DFT results

## conversion of adsorbed Ti(CH<sub>3</sub>)Cl<sub>3</sub> and adsorbed hydrogen into adsorbed TiCl<sub>3</sub> and adsorbed CH<sub>4</sub> on Si/Ti-terminated Ti<sub>5</sub>Si<sub>3</sub>(0001)
rev-vdW-DF2 results
remark: the program warned about an electronic state; a much lower path may exist
Ti-C distance in the transition state (breaking bond): 2.20 Å
C-H distance in the transition state (forming bond): 1.68 Å
magnitude of the transition state's imaginary frequency (rigid slab): 964 cm-1
net Bader charge on the adsorbate in the transition state: -0.95 e
zero-point correction to the forward barrier: -0.07 eV